r2SCAN run on SrZnIrO5 (No. 15) (remark: elastically unstable) finished: density = 6.76 g/cm³